Calculated properties

r2SCAN+rVV10 gives antiperovskite K₃AuO a mean electron mass of 0.40 electron masses.